Within r2SCAN meta-GGA, Ti3Cu4Al2 (space group P63/mcm) is found to have a total magnetic moment per atom of 0.48 μ_B/atom.

Within r²SCAN+rVV10, HgCr$_2$O$_4$ (space group Fd$\bar{3}$m) (remark: the magnetic order is undecided) is found to have a total magnetic moment per atom of 0.86 μ_B/atom.

Sr8GaAl11O24Se2 (space group P-4) was studied in r2SCAN meta-GGA, where its total magnetic moment per atom equals 0.00 μ_B/atom.

Within rev-vdW-DF2, SbAsTeSe$_2$ (space group R3m) is found to have a total magnetic moment per atom of 0.00 μ_B/atom.

Cu$_2$ZnSiTe$_3$S (space group P1) was studied in r2SCAN meta-GGA, where its total magnetic moment per atom equals 0.00 μ_B/atom.

Within r²SCAN+rVV10, BiNb2O6F (space group Imma) is found to have a total magnetic moment per atom of 0.00 μ_B/atom.

Within r²SCAN0, BaSr$_{23}$Zr$_4$O$_{32}$ (space group Cmmm) is found to have a total magnetic moment per atom of 0.00 μ_B/atom.

Hg$_2$CdTeSe$_2$ (space group Cmc2$_1$) was studied in r²SCAN+rVV10, where its total magnetic moment per atom equals 0.00 μ_B/atom.

Within r²SCAN+rVV10, Mg$_5$Hf$_3$ (space group P4/mmm) is found to have a total magnetic moment per atom of 0.00 μ_B/atom.

Within r2SCAN meta-GGA, KNaZnAs$_2$O$_7$ (space group P2$_1$/c) is found to have a total magnetic moment per atom of 0.00 μ_B/atom.

Within r2SCAN meta-GGA, Zr$_3$CoGa$_3$ (space group C2/m) is found to have a total magnetic moment per atom of 0.00 μ_B/atom.

Y$_{27}$BN$_{26}$ (space group Fm$\bar{3}$m) was studied in r²SCANh (remark: the magnetic order is undecided), where its total magnetic moment per atom equals 0.04 μ_B/atom.